DFT results

Ca4Rh3C5 (C2/m) was studied in DFT-r2SCAN, where its Ca 3d projected DOS at the Fermi level (states/eV per Ca atom) equals 0.18, its Rh 4d projected DOS at the Fermi level (states/eV per Rh atom) equals 0.36 and its C 2p projected DOS at the Fermi level (states/eV per C atom) equals 0.17.
Within DFT-r2SCAN, Ag$_{2}$Yb (Imma, No. 74) is found to have a hyperbolic spectral bandwidth Δ(ħω) of 0.00 eV and an avg. Im ε$_{inter}$ for λ from 800 to 2500 nm of 47.
Ag$_{2}$S$_{6}$TaV$_{2}$ (P-1, No. 2) was studied in DFT-r2SCAN, where its average Bader volume per Ag atom equals 21.9 Å^3, its average Bader volume per Ta atom equals 11.8 Å^3, its average Bader volume per V atom equals 9.8 Å^3 and its average Bader volume per S atom equals 23.9 Å^3.
Within DFT-r2SCAN, Al$_{3}$Ge$_{2}$PtSc$_{3}$ (P-62m, No. 189) is found to have a shortest Pt–Al bond length of 2.58 angstrom, a shortest Al–Ge bond length of 2.60 angstrom and a shortest Sc–Pt bond length of 2.78 angstrom.
Within DFT-r2SCAN, CdF$_{6}$Rb$_{4}$ (R-3c, No. 167) is found to have a shortest Cd–F bond length of 2.25 angstrom and a shortest Rb–F bond length of 2.74 angstrom.
Within DFT-r2SCAN, ZrAl2Si (I-4m2) is found to have an average net Bader charge per Zr atom of 0.91 e, an average net Bader charge per Al atom of 0.39 e and an average net Bader charge per Si atom of -1.69 e.
Cu$_{5}$GePt$_{6}$ (Cmmm, No. 65) was studied in DFT-r2SCAN, where its ε$_{2}$^inter(0.5 eV) equals 47, its ε$_{2}$^inter(0.75 eV) equals 36, its ε$_{2}$^inter(1 eV) equals 26, its ε$_{2}$^inter(1.25 eV) equals 22, its ε$_{2}$^inter(1.5 eV) equals 20 and its ε$_{2}$^inter(2 eV) equals 19.
Rh$_{2}$Se$_{2}$Y$_{7}$ (Imm2, No. 44) was studied in DFT-r2SCAN, where its resistivity–mean free path product along the worst axis equals 107 ×10⁻¹⁶ Ω m².